With r²SCAN, we obtain for a Ga atom occupying a Cd lattice site (GaCd) (site 1 of 3) in Zn3Cd3Se2Te4 (P3m1) (1 of 12 replaced) a lattice constant a of 4.365 Å, a lattice constant c of 21.65 Å, a mean distance from the doped site to its 4 nearest neighbours of 2.648 Å and a change in volume per atom of -0.098 %.
With r²SCAN, we obtain for a C atom occupying a N lattice site (CN) (site 5 of 5) in scandium aluminum nitride (Sc5Al3N8) (Pmmm) (x_C = 3.12%) a lattice constant a of 3.046 Å, a lattice constant b of 4.400 Å, a lattice constant c of 12.28 Å, a mean distance from the doped site to its 6 nearest neighbours of 2.233 Å and a change in volume per atom of 0.373 %.
Calculations on a Zr atom occupying a Hf lattice site (ZrHf) in hafnium molybdenum nitride (HfMoN) (P4/nmm) (x_Zr = 25%) with r²SCAN yield a lattice constant a of 3.185 Å, a lattice constant c of 7.820 Å, a mean distance from the doped site to its 5 nearest neighbours of 2.267 Å and a change in volume per atom of 0.596 %.
Calculations on ZrAgZn2 (Fm-3m) with r²SCAN yield a lattice constant a of 6.426 Å, a density of 8.255 g/cm³, a mean distance to the nearest neighbour of 2.783 Å and a shortest distance between two atoms of 2.783 Å.
Calculations on a Ni atom occupying a Cu lattice site (NiCu) (next to 6 Al and 6 Cu) in Ag2Cu2Al3 intermetallic (R3m) (1 of 8 replaced) with r²SCAN yield a lattice constant a of 2.828 Å, a lattice constant c of 44.97 Å, a mean distance from the doped site to its 12 nearest neighbours of 2.676 Å and a change in volume per atom of -0.701 %.
Calculations on YHfZn6 (P-6m2) with r²SCAN yield a lattice constant a of 5.985 Å, a lattice constant c of 4.335 Å, a density of 8.145 g/cm³, a mean distance to the nearest neighbour of 2.731 Å and a mean distance from Hf to its 12 nearest neighbours of 2.911 Å.
Calculations on a B atom occupying a N lattice site (BN) in barium rhodium bismuth nitride (Ba2RhBiN) (P4/mmm) (1 of 6 replaced) with r²SCAN yield a lattice constant a of 6.120 Å, a lattice constant c of 3.800 Å, a mean distance from the doped site to its 2 nearest neighbours of 1.962 Å and a change in volume per atom of 1.080 %.
Calculations on Zn substituting for Ag (site 2 of 6) in Ag3Al5 (P3m1) (5.56% Zn) with r²SCAN yield a lattice constant a of 2.893 Å, a lattice constant c of 36.04 Å, a mean distance from the doped site to its 12 nearest neighbours of 2.851 Å and a change in volume per atom of -0.531 %.
Calculations on a Cl atom occupying a Br lattice site (ClBr) in PbCs2GeBr6 (I4/mmm) (1 of 18 replaced) with HSE yield a lattice constant a of 8.151 Å, a lattice constant c of 11.53 Å, a mean distance from the doped site to its 2 nearest neighbours of 2.774 Å and a change in volume per atom of 0.093 %.
Calculations on a Hg atom occupying a Cu lattice site (HgCu) in Cu2B2S3Se (C2) (1 of 8 replaced) with r²SCAN yield a lattice constant a of 10.39 Å, a lattice constant b of 5.074 Å, a lattice constant c of 5.236 Å, a mean distance from the doped site to its 4 nearest neighbours of 2.579 Å and a change in volume per atom of 3.091 %.
Calculations on a Sb atom occupying a Si lattice site (SbSi) (site 1 of 2) in calcium lanthanum silver silicide (CaLaAg4Si4) (P4/mmm) (1 of 16 replaced) with r²SCAN yield a lattice constant a of 4.300 Å, a lattice constant c of 10.68 Å, a mean distance from the doped site to its 5 nearest neighbours of 2.784 Å and a change in volume per atom of 1.751 %.
Calculations on an Au atom occupying an Ag lattice site (AuAg) (7-fold site) in lanthanum silver telluride (LaAg8Te6) (R-3) (1 of 16 replaced) with r²SCAN yield a lattice constant a of 7.806 Å, a lattice constant c of 23.21 Å, a mean distance from the doped site to its 7 nearest neighbours of 2.898 Å and a change in volume per atom of -0.535 %.
With r²SCAN, we obtain for lanthanum zinc nitride (La2ZnN2) (I4/mmm) a lattice constant a of 3.771 Å and a lattice constant c of 12.72 Å.
With rVV10, we obtain for ZrCl2 (Fmm2) a lattice constant a of 3.433 Å, a lattice constant b of 13.05 Å, a lattice constant c of 5.924 Å, a density of 4.057 g/cm³, a mean distance to the nearest neighbour of 2.630 Å and a mean distance from Zr to its 6 nearest neighbours of 2.631 Å.
With GGA-PBEsol, we obtain for S substituting for Cl in LiAg3Cl4 (I-42m) (6.25% S) a lattice constant a of 5.654 Å, a lattice constant c of 11.49 Å, a mean distance from the doped site to its 4 nearest neighbours of 2.368 Å and a change in volume per atom of -4.447 %.
With r²SCAN, we obtain for a Ge atom occupying an As lattice site (GeAs) (next to 3 Ga and 1 In) in Ga3InAs3Sb (P3m1) (1 of 12 replaced) a lattice constant a of 4.142 Å, a lattice constant c of 13.81 Å, a mean distance from the doped site to its 4 nearest neighbours of 2.483 Å and a change in volume per atom of -0.456 %.
With r²SCAN, we obtain for As substituting for Te in AgInTe2 (I-42d) (1 in 16) (remark: doubtful: the k-mesh, or the interpolation on it, may be too coarse) a lattice constant a of 6.498 Å and a lattice constant c of 12.73 Å.
With r²SCAN, we obtain for Au3Ag7 intermetallic (P-1) a lattice constant a of 4.141 Å, a lattice constant b of 5.783 Å and a lattice constant c of 7.647 Å.
With r²SCAN, we obtain for a Ga atom occupying a Zn lattice site (GaZn) in HfCu4Zn4 intermetallic (I4/mmm) (1 of 12 replaced) a lattice constant a of 8.370 Å, a lattice constant c of 3.544 Å, a mean distance from the doped site to its 12 nearest neighbours of 2.697 Å and a change in volume per atom of 0.377 %.
With r²SCAN+D3(BJ), we obtain for Se (P212121) a lattice constant a of 6.387 Å, a lattice constant b of 7.377 Å and a lattice constant c of 10.88 Å.
With r²SCAN, we obtain for a Sn atom occupying a Ta lattice site (SnTa) (site 1 of 2) in hafnium tantalum molybdenum carbide (HfTa2MoC4) (I-4m2) (x_Sn = 25%) a lattice constant a of 4.543 Å, a lattice constant c of 8.959 Å, a mean distance from the doped site to its 6 nearest neighbours of 2.292 Å and a change in volume per atom of 3.041 %.
With r²SCAN, we obtain for a Se atom occupying a P lattice site (SeP) in In4PAs3 (Pm) (1 of 4 replaced) a lattice constant a of 6.993 Å, a lattice constant b of 4.329 Å, a lattice constant c of 7.487 Å, a mean distance from the doped site to its 4 nearest neighbours of 2.762 Å and a change in volume per atom of 2.058 %.
Calculations on CuAsO4 (C2/c) with HSE yield a lattice constant a of 7.634 Å, a lattice constant b of 6.043 Å, a lattice constant c of 7.287 Å and a β of the conventional cell of 96.95 °.
Calculations on a Ga atom occupying a Si lattice site (GaSi) in CoWGe2Si2 (P4/mmm) (x_Ga = 12.5%) with r²SCAN yield a lattice constant a of 3.251 Å, a lattice constant c of 7.672 Å, a mean distance from the doped site to its 10 nearest neighbours of 2.659 Å and a change in volume per atom of 0.565 %.
With r²SCAN, we obtain for V substituting for Zr in ZrPdSi (Pnma) (1 in 8) a lattice constant a of 6.585 Å, a lattice constant b of 3.888 Å, a lattice constant c of 7.570 Å, a mean distance from the doped site to its 15 nearest neighbours of 3.016 Å and a change in volume per atom of -1.601 %.
Calculations on neodymium rhodium silicide (NdRhSi3) (I4mm) with GGA-PBEsol yield a lattice constant a of 4.162 Å, a lattice constant c of 9.796 Å, a density of 6.485 g/cm³, a mean distance to the nearest neighbour of 2.484 Å and a shortest distance between two atoms of 2.338 Å.
With r²SCAN, we obtain for a Rh atom occupying a Si lattice site (RhSi) (6-fold site) in platinum silicide (Pt2Si3) (P63/mmc) (x_Rh = 4.17%) a lattice constant a of 3.910 Å, a lattice constant c of 12.03 Å, a mean distance from the doped site to its 6 nearest neighbours of 2.689 Å and a change in volume per atom of 0.178 %.
With r²SCAN, we obtain for a Pb atom occupying a Si lattice site (PbSi) (4-fold site) in calcium nickel aluminum silicide (Ca2Ni4AlSi3) (C222) (1 of 9 replaced) a lattice constant a of 5.665 Å, a lattice constant b of 5.678 Å, a lattice constant c of 9.793 Å, a mean distance from the doped site to its 4 nearest neighbours of 2.615 Å and a change in volume per atom of 3.234 %.
With r²SCAN, we obtain for As substituting for Si (site 3 of 5) in VCoNi3Si7 (Amm2) (1 in 14) a lattice constant a of 3.817 Å, a lattice constant b of 7.663 Å, a lattice constant c of 10.78 Å, a mean distance from the doped site to its 4 nearest neighbours of 2.355 Å and a change in volume per atom of 1.613 %.
With r²SCAN, we obtain for Zr5Si3N (P63/mcm) a lattice constant a of 7.924 Å and a lattice constant c of 5.608 Å.
Calculations on Zn substituting for Pt in PtPd2Ni9 (P4/mmm) (1 in 4) with r²SCAN yield a lattice constant a of 3.607 Å, a lattice constant c of 10.82 Å, a mean distance from the doped site to its 12 nearest neighbours of 2.529 Å and a change in volume per atom of -0.484 %.
Calculations on Ca2Cu3InSn4 intermetallic (P-4m2) with r²SCAN yield a lattice constant a of 4.386 Å, a lattice constant c of 11.70 Å, a density of 6.352 g/cm³, a mean distance to the nearest neighbour of 2.778 Å and a mean distance from In to its 8 nearest neighbours of 2.959 Å.